Q: What does r²SCAN give for monoclinic In2O3 (space group #12) (uniaxial strain ∥ [100]: +3%, transverse dimensions constant)?
A: The lowest optical phonon at the zone centre (negative if imaginary) is 41.77 cm⁻¹.

Q: What does SevenNet-0 (machine-learned potential) give for CaAgSi3 (space group I4mm) (remark: doubtful: it relaxed to a cell whose proportions differ from the given one's by over 8%)?
A: The lowest optical phonon at the zone centre (negative if imaginary) is -53.26 cm⁻¹.

Q: What does r²SCAN give for kesterite Cu2ZnGeS4 (+1% (100) biaxial strain)?
A: The lowest optical phonon at the zone centre (negative if imaginary) is 80.93 cm⁻¹.

Task: estimate the HSE result for tetragonal PdNi2Ga (space group #123) (+0.8% (110) biaxial strain) (remark: doubtful: it relaxed to a cell whose proportions differ from the given one's by over 8%).
Answer: lowest optical phonon at the zone centre (negative if imaginary) 105.7 cm⁻¹

Q: What does r²SCAN give for orthorhombic PtPdAgIn (space group #47)?
A: The lowest optical phonon at the zone centre (negative if imaginary) is 91.82 cm⁻¹, the electron-phonon coupling constant λ is 0.160 and the electrons' mean free path at 300 K is 23.83 nm.

Q: What does r²SCAN give for cubic HgLaScCd (space group #216)?
A: The lowest optical phonon at the zone centre (negative if imaginary) is 61.38 cm⁻¹.

Q: What does GGA-PBEsol give for monoclinic Ta3TiC2 (space group #6)?
A: The lowest optical phonon at the zone centre (negative if imaginary) is 123.9 cm⁻¹.

Q: What does PET-MAD-S 1.6 (machine-learned potential) give for rhombohedral Ga3AlBN5 (space group #160)?
A: The lowest optical phonon at the zone centre (negative if imaginary) is 95.46 cm⁻¹.

Q: What does GGA-PBEsol give for δ-Al3Ni2 (uniaxial strain ∥ [11-20]: -3%, transverse dimensions constant)?
A: The lowest optical phonon at the zone centre (negative if imaginary) is 210.1 cm⁻¹.

Q: What does GGA-PBEsol give for Cs2Zn2SnTe4 (space group C2/m) (on the lattice of Cs2Cd2SnTe4)?
A: The lowest optical phonon at the zone centre (negative if imaginary) is 35.76 cm⁻¹.

Task: estimate the DFT-LDA result for rhombohedral Sb2S2Se (space group #166).
Answer: lowest optical phonon at the zone centre (negative if imaginary) 59.30 cm⁻¹

Task: estimate the r²SCAN result for cubic ZrNbAl4 (space group #216) (+0.5% (001) biaxial strain).
Answer: lowest optical phonon at the zone centre (negative if imaginary) 153.8 cm⁻¹